DFT results

Formula & Symmetry & Case & Functional & Remark & Change in relaxed work of separation per Co atom (bulk-to-surface segregation energy, negative if embrittling) [eV] & Relative shift of the relaxed separation work from the pure-crystal value [%] \\
\hline
ruthenium & No. 194 & cleavage along a (0001) plane doped with Co at Ru sites, 7.9 Co atoms/nm² (1 per 2 primitive surface cells), charge-neutral supercell, cleaved between atomic layers 2.13 Å apart & PBEsol on rescaled r2SCAN geometries & the same calculation in r2SCAN missed its lab check; may be of another magnetic state & -0.20 & -4.2 \\